Calculations on triclinic Pd₂Co₃O₉ (P1̄, No. 2) (gap: HSE06, wavelength: 365, period: 100, width: 30, height: 150) with r2SCAN with the gap of HSE06, with independent particles yield a 365 nm refractive index (RI) of the film of 3.09 and a film k at 365 nm of 1.83. With r2SCAN, with independent particles, we obtain for triclinic Co₃CuO₇ (P1̄, No. 2) (gap: HSE06, wavelength: 365, period: 100, width: 30, height: 150) a 365 nm refractive index (RI) of the film of 2.50 and a film k at 365 nm of 1.93. Calculations on tetragonal SnCd₅Li₆Sb₄ (I4̄, No. 82) (gap: own, wavelength: 365, period: 100, width: 30, height: 150) with r2SCAN+rVV10, with independent particles yield a 365 nm refractive index (RI) of the film of 3.88 and a film k at 365 nm of 2.81. With r2SCAN with the gap of G0W0 from r2SCAN, with independent particles, we obtain for Sc3TiRh4AsTe3 (P-42m) (gap: G0W0, wavelength: 365, period: 100, width: 30, height: 150) a 365 nm refractive index (RI) of the film of 3.23 and a film k at 365 nm of 2.33. With r2SCAN, with independent particles, we obtain for trigonal CuGe₃Si (P3̄m1, No. 164) (gap: HSE06, wavelength: 365, period: 100, width: 30, height: 150) a 365 nm refractive index (RI) of the film of 4.25 and a film k at 365 nm of 2.48. With PBEsol with the gap of HSE06, with independent particles, we obtain for half-Heusler PtScSb (gap: HSE06, wavelength: 365, period: 100, width: 30, height: 150) a 365 nm refractive index (RI) of the film of 3.80 and a film k at 365 nm of 3.00. Calculations on triclinic Ni₃CuO₇ (P1̄, No. 2) (gap: own, wavelength: 365, period: 100, width: 30, height: 150) with r2SCAN, with independent particles yield a 365 nm refractive index (RI) of the film of 2.30 and a film k at 365 nm of 2.55. With r2SCAN, with independent particles, we obtain for tetragonal Al₃Ga₂CuMo₂ (P4̄m2, No. 115) (gap: HSE06, wavelength: 365, period: 100, width: 30, height: 150) a 365 nm refractive index (RI) of the film of 3.96 and a film k at 365 nm of 2.76. With r2SCAN+rVV10 with the gap of HSE06, with independent particles, we obtain for RhTe3 (P21/c) (gap: HSE06, wavelength: 365, period: 100, width: 30, height: 150) a 365 nm refractive index (RI) of the film of 3.12 and a film k at 365 nm of 3.21. With r2SCAN+rVV10, with independent particles, we obtain for triclinic Rh₂Te₅ (P1̄, No. 2) (gap: HSE06, wavelength: 365, period: 100, width: 30, height: 150) a 365 nm refractive index (RI) of the film of 2.99 and a film k at 365 nm of 3.22. Calculations on tetragonal Ru₄Fe₈Ta₁₁Hf₂Sr₅Sb₁₃S₅ (P4̄m2, No. 115) (gap: HSE06, wavelength: 365, period: 100, width: 30, height: 150) with r2SCAN, with independent particles yield a 365 nm refractive index (RI) of the film of 3.05 and a film k at 365 nm of 2.32. With r2SCAN, with independent particles, we obtain for tetragonal Al₃Mn₄Si₄ (I4/mmm, No. 139) (gap: HSE06, wavelength: 365, period: 100, width: 30, height: 150) a 365 nm refractive index (RI) of the film of 3.92 and a film k at 365 nm of 2.32. With r2SCAN, with independent particles, we obtain for tetragonal Ta₇HfGe₈As₇Se (P4mm, No. 99) a 365 nm refractive index (RI) of the film of 3.93. Calculations on tetragonal MgCu₂O₄ (I4₁/a, No. 88) (gap: HSE06, wavelength: 365, period: 100, width: 30, height: 150) with r2SCAN+U with the gap of HSE06, with independent particles yield a 365 nm refractive index (RI) of the film of 3.87 and a film k at 365 nm of 1.69. Calculations on Re3H (R-3c) (gap: HSE06, wavelength: 365, period: 100, width: 30, height: 150) with r2SCAN, with independent particles yield a 365 nm refractive index (RI) of the film of 4.48 and a film k at 365 nm of 3.45. With r2SCAN with the gap of HSE06, with independent particles, we obtain for tetragonal Rh₄TiSc₃SbTe₃ (P4̄2m, No. 111) (gap: HSE06, wavelength: 365, period: 100, width: 30, height: 150) a 365 nm refractive index (RI) of the film of 3.65 and a film k at 365 nm of 2.50.